Computed values

[r2SCAN+rVV10] Mg₃SbP (#18): density = 2.99 g/cm³, energy above competing phases = 33 meV/atom, cohesive energy = 2.98 eV/atom
[r2SCAN] PbF2 (P42/mnm): formation energy = -2.46 eV/atom; vs observed: PbF2 (orthorhombic, Pnma): formation enthalpy -679 kJ/mol, or -2.35 eV/atom
[r2SCAN] Sc₄BN₅ (#14): density = 4.01 g/cm³, energy above competing phases = 65 meV/atom, cohesive energy = 6.58 eV/atom
[r2SCAN] CmCr2Si2C (P4/mmm): formation energy = -0.41 eV/atom
[r2SCAN+rVV10] Ba₃Mn₄Zn₄As₄Te₅ (#131): shear modulus = 26 GPa, Young's modulus = 67 GPa
[r2SCAN+rVV10] AlNbMoO7 (Cm): volume = 12.5 Å³/atom
[PBEsol] Nb5Fe3 (Im-3m): net magnetic moment = 0.20 μB/atom
[r2SCAN] LiV₄TlC₄₂S₈ (#143): volume = 12.7 Å³/atom
[r2SCAN] CaIn₂TiO₆ (#7): volume = 12.1 Å³/atom
[r2SCAN+rVV10] HfTiSe₃ (#12): formation energy = -1.41 eV/atom
[r2SCAN] BaMn₂O₆ (#123): formation energy = -1.71 eV/atom
[r2SCAN] Sr4Ru2MoO12 (R-3): largest atomic moment = 1.29 μB, magnetisation = 0.00 T, lead of parallel spins over the best other order = -54.3 meV per magnetic atom
[r2SCAN] Ti₇Mn₂Cu₃O₂ (#74): largest atomic moment = 3.07 μB, magnetisation = 0.00 T, size of the spin polarisation at Fermi level = 0.00 %, lead of parallel spins over the best other order = -117.6 meV per magnetic atom
[r2SCAN] SrLaCuN₂ (#129): formation energy = -0.93 eV/atom
[r2SCAN] Co9Si4B2 (I-42m): volume = 9.9 Å³/atom
[r2SCAN] LaRhSb (Pnma): formation energy = -1.10 eV/atom
[r2SCAN] Mn3BSb (Pm-3m): formation energy = -0.10 eV/atom
[r2SCAN] Sr2VO4F (P21/c): density = 4.00 g/cm³, energy above competing phases = 84 meV/atom, cohesive energy = 5.83 eV/atom
[r2SCANh] HfTaN₃ (#148): net magnetic moment = 0.00 μB/atom
[HSE06] SrMn₂P₂ (#139): computed least direct gap = 1.29 eV
[r2SCAN+rVV10] BiSnCl₅ (#5): volume = 26.1 Å³/atom
[r2SCAN+rVV10] Ga₂TaSe₅ (#7): largest atomic moment = 0.39 μB, magnetisation = 0.00 T, lead of parallel spins over the best other order = -40 meV per magnetic atom
[r2SCAN] AuIrO₄ (#14): energy above competing phases = 56 meV/atom, states at Fermi level = 0.31 per eV per atom
[r2SCAN] Sc₂Au₄ZnAl (#164): shear modulus = 54.5 GPa, Young's modulus = 143 GPa